Computed values

At the transition-state theory on rev-vdW-DF2//r2SCAN+rVV10 level, Mo(CO)6 adsorbed on a full inhibitor layer of benzotriazole (bound by benzotriazole → C6H5N3*; 2.0 per nm²) on pristine Mo(110) (lateral cell area 1.54 nm², under 10 Pa of gas) (remark: not checked against measurements; with estimated vibrations) shows a log10 of the equilibrium fractional coverage by the intact molecule, ignoring reactions (250 °C) of -8.5.
At the ωB97M-V//ωB97X-D3(BJ) level, gaseous Mn(O2CH) (name: (formato)manganese) shows a ground-state spin multiplicity of 7.
At the RPBE//rev-vdW-DF2 level, the reaction RuCl2(CO)3(g) + 3 [Al(CH3)2Cl]2(g) → RuAl2(s) + 4 Al(CH3)Cl2(g) + 3 CO(g) + 8 CH3(g) (remark: this method missed its lab check, putting depositions too far uphill) shows an electronic reaction energy of 14.59 eV, a reaction free energy with each gas at 1 bar (200 °C) of 5.84 eV, a reaction free energy with each gas at 1 bar (300 °C) of 4.24 eV and a reaction free energy with each gas at 1 bar (400 °C) of 2.67 eV.
At the r2SCAN+rVV10 level, an S atom (in F3S; bonded to 3 F, and to Si of the surface) of reacted SF6 (split into F3S (on Si) and 3 × F (on Ti)) on clean C54-TiSi2(001) (adsorbed at an areal density of 0.64/nm²) (remark: the thin slab distorts; the surface is metastable, as it has a lower form; other products may be lower) shows a shortest bond length S-F of 1.58 Å, a longest bond length S-F of 1.73 Å, a bond length S-Si (to the surface) of 2.52 Å and a height above the adsorbate-free surface's top heavy atom of 2.7 Å.
At the r2SCAN ΔSCF on r2SCAN+rVV10 geometries level, a C atom (in C12H14Hf; bonded to 3 H and C; 2.4 Å above the adsorbate-free surface's top heavy atom) of the adsorbed product of the step O-H* + O-Hf(MeCp)2(OMe)* → (O)2Hf(MeCp)2* + MeOH (earlier: Hf(MeCp)2Me(OMe) binds at O-H and loses Me as CH4) on hydroxylated monoclinic HfO2(-111), with 2.3 terminal OH and 2.3 bridging OH per nm² (coverage 0.76 per nm²) (remark: not checked against measurements; the product may have lower forms) shows a core-level C 1s binding-energy shift (relative to C bonded to 3 H and C in gaseous Hf(MeCp)2Me(OMe)) of -0.29 eV, an initial-state part of the C 1s shift (relative to C bonded to 3 H and C in gaseous Hf(MeCp)2Me(OMe)) of 0.56 eV and a final-state (screening) part of the C 1s shift (relative to C bonded to 3 H and C in gaseous Hf(MeCp)2Me(OMe)) of -0.85 eV.
According to PBEsol on HSE06 geometries, a missing N atom in hexagonal boron nitride (at the measured lattice, charge 0, spin 1/2, about Cs symmetry, nucleus: B with 2 N at 1.44 Å, with the most spin) has an isotropic ¹¹B hyperfine coupling a of 202 MHz, an axial ¹¹B hyperfine coupling b (A∥ = a + 2b) of 16.4 MHz, a quadrupole coupling eQVzz/h of ¹¹B of 2.85 MHz and a net spin on the atom (in its Voronoi cell) of 0.302 electrons.
At the ωB97M-V//ωB97X-D3(BJ) level, H⁺ elimination from GeHF3⁺ in vacuum to yield GeF3 (remark: not checked against measurements) shows a dissociation energy at 0 K of 3.78 eV.
At the B2GP-PLYP-D3(BJ)//ωB97X-D3(BJ) level, the gas-phase dissociative ionization e⁻ + dmbd → CH3C(CH2)C(CH2)2 + H⁺ + 2 e⁻ (parent molecule: 2,3-dimethyl-1,3-butadiene) (remark: this method's mean absolute error is over its lab check's limit) shows a thermochemical threshold energy at 0 K of 17.38 eV.
At the r2SCAN+rVV10 level, the reaction Si-O + HBr → Si-Br + H-O of one molecule with one Si-O bond in p-OSG (SiCOH) with 2 CH3 per 3 Si (cell composition Si27C18O45H54) (in the activated complex for reaction at Si in 4-fold O coordination, cleaving a typical 1.62 Å bond to O that links 2 Si at an angle of 141°) (remark: the glass is a bond-switching model) shows a distance from the attacked Si to the leaving O of 2.21 Å, a distance from the attacked Si to the molecule's Br of 2.41 Å, a distance from the molecule's Br to the transferred H of 2.16 Å and a distance from the leaving O to the transferred H of 0.98 Å.
At the r2SCAN+rVV10 level, tetragonal (P42/nmc) HfO2:Al with Al at a cation-site fraction of 6.25% and compensating V_O at an O-site fraction of 1.56% (εxx = εyy = -3% referred to the polar phase's (111) plane, this phase's own lowest-energy orientation, one SQS realization, Hf30Al2O63) (remark: the tetragonal cell is distorted, and is tetragonal only on average) shows an effective coordination number of Al of 4.0, a mean bond length of Al of 1.785 Å, an effective coordination number of Hf of 6.5, a mean bond length of Hf of 2.115 Å, an effective coordination number of O of 3.2 and a mean bond length of O of 2.092 Å.
According to ωB97M-V//ωB97X-D3(BJ), Cl⁺ elimination from Se(SiH3)Cl⁺ in vacuum to yield Se(SiH3) (remark: not checked against measurements) has a dissociation energy at 0 K of 6.59 eV.
At the PBEsol on r2SCAN geometries level, one impact of a neutral 6.8 eV Xe atom on pristine Pt(111) (target at 0 K, bombarded at 45° to the normal, line of incidence 1.61 and 0.84 Å from two Pt atoms in the top surface plane, when the incident particle experiences the largest force) (remark: not checked against measurements; one trajectory, not a mean) shows a potential energy (relative to the slab at rest and the projectile far away) of 1.81 eV.